DFT results

Within ωB97X-D3(BJ), the first-order saddle point on the gas-phase ligand-exchange pathway from Rh(CH2CHCH2)3 + TiCl4 to Rh(CH2CHCH2)2Cl + Ti(CH2CHCH2)Cl3 (singlet path, step 1 of 2) is found to have a Ti-C internuclear distance for the bond formed in going from reactants to products of 2.21 Å and a MBO(Ti–C) for the bond formed during the reaction of 0.86.